Calculated properties

[WC] Au3Zn8 intermetallic (space group #12): density of states within about 0.4 eV of the Fermi level = 0.209 states/eV per atom
[HSE06] In5AlN3As3 (space group P3m1), +3% shear strain between [0001] and [11-20]: density of states within about 0.4 eV of the Fermi level = 0.060 states/eV per atom